Formula & Method & d$_{TS}$(Ni-C), breaking bond [Å] & Absolute value of the transition-state imaginary frequency, frozen slab [cm⁻¹] & net atomic Bader charges summed over the adsorbate in the transition state [e] & E$_{ZPE}$(TS) − E$_{ZPE}$(IS) [eV] \\
\hline
reaction Ni(Cp)* → Ni* + (Cp)* on Al/Ni-terminated NiAl(110) & rev-vdW-DF2 & 2.98 & 80 & -1.16 & -0.08 \\